We ran DFT-LDA on Mg,W-codoped polar orthorhombic Hf0.5Zr0.5O2 (Pca2₁) with 6.25% Mg and 6.25% W on the cation sites (fully relaxed Hf14Zr14Mg2W2O64 supercell, one special quasi-random structure) and found that its mean static k value at fixed strain is 23.5, its static k value along the long a-axis at fixed strain is 20.7, its clamped static relative permittivity along b is 25.6 and its ε_33^S (static, polar axis c) is 24.1. We ran DFT (PBEsol) on Pca2_1 ZrO2:(La,Sc) with 6.25% La and 6.25% Sc on the cation sublattice and 3.12% charge-compensating V_O on the O sublattice (fully relaxed Zr28La2Sc2O62 supercell, one special quasi-random structure) (remark: a more distorted form of the stress-free polar phase is lower) and found that its mean static k value at fixed strain is 27.4, its static k value along the long a-axis at fixed strain is 23.4, its clamped static relative permittivity along b is 27.8 and its ε_33^S (static, polar axis c) is 31.1. When a perovskite cell of 8 SrTiO3 units with co-substitution of 1 Sr by Nd and 1 Ti by Al (one SQS supercell relaxed to zero stress, P1 symmetry, a_pc ≤ b_pc ≤ c_pc, monodomain, fixed-strain response at T = 0 K) is calculated with DFT-LDA (remark: the same calculation in r2SCAN+rVV10 missed its lab check; the cell is polar, so this may be a frozen ferroelectric's response; omits the quantum motion that keeps real SrTiO3 non-polar), the mean zero-frequency dielectric permittivity ε(0) is 150, the static ε_r (E ∥ a) is 151, the b-axis static k value is 148 and the c-axis static dielectric constant is 151. We ran hybrid DFT (HSE06) on P42/nmc-phase Hf0.5Zr0.5O2 whose cation sites are 18.8% Ho and whose O sites are 4.69% vacant, the vacancies compensating the dopant (fully relaxed Hf13Zr13Ho6O61 supercell, one special quasi-random structure) (remark: the same calculation in r2SCAN+rVV10 missed its lab check; the tetragonal cell is distorted, and is tetragonal only on average; nearer to cubic than to tetragonal) and found that its mean static k value at fixed strain is 29.0, its lowest principal static dielectric constant at constant strain is 25.5, its intermediate principal static dielectric constant (strain-clamped) is 26.3 and its highest principal component of the static clamped-strain permittivity is 35.1. We ran DFT (PBEsol) on polar orthorhombic (Pca21) ZrO2 with Sr on 3.12% of the cation sites and Nb on 6.25% of the cation sites (stress-free, one quasi-random Zr29Nb2SrO64 cell) and found that its mean static k value at fixed strain is 27.7, its static k value along the long a-axis at fixed strain is 23.9, its clamped static relative permittivity along b is 30.8 and its ε_33^S (static, polar axis c) is 28.5. When polar orthorhombic (Pca21) HfO2 with Ba on 6.25% of the cation sites and Nb on 12.5% of the cation sites (stress-free, one quasi-random Hf26Nb4Ba2O64 cell) is calculated with DFT (PBEsol), the mean static k value at fixed strain is 26.6, the static k value along the long a-axis at fixed strain is 23.9, the clamped static relative permittivity along b is 29.6 and the ε_33^S (static, polar axis c) is 26.2. We ran DFT-LDA on Pr-doped m-ZrO2 (P21/c), 12.5 cat% Pr, with 3.12% compensating O vacancies (fully relaxed Zr28Pr4O62 supercell, one special quasi-random structure) and found that its mean static k value at fixed strain is 19.8, its lowest principal static dielectric constant at constant strain is 16.9, its intermediate principal static dielectric constant (strain-clamped) is 20.4 and its highest principal component of the static clamped-strain permittivity is 22.1. When a rutile TiO2 supercell (16 formula units) with 1 Ga and 1 P substituting for Ti atoms (most stable of the configurations considered, sp. gr. P1, a ≤ b (ideal rutile axes), single domain at 0 K, cell fixed at its stress-free shape and volume) is calculated with DFT (PBEsol) (remark: the same calculation in r2SCAN+rVV10 missed its lab check; the rutile cell can't hold a distortion that may lower it; the cell is polar, so this may be a frozen ferroelectric's response; undoped rutile TiO2 comes out much too soft), the mean zero-frequency dielectric permittivity ε(0) is 144, the static ε_r (E ∥ a) is 131, the b-axis static k value is 134 and the c-axis static dielectric constant is 167. We ran DFT (PBEsol) on polar orthorhombic Hf0.5Zr0.5O2 (space group 29) with cation-site Pr at 12.5% and compensating O vacancies on 3.12% of the O sublattice (fully relaxed Hf14Zr14Pr4O62 supercell, one special quasi-random structure) and found that its mean static k value at fixed strain is 26.3, its static k value along the long a-axis at fixed strain is 22.6, its clamped static relative permittivity along b is 27.0 and its ε_33^S (static, polar axis c) is 29.3.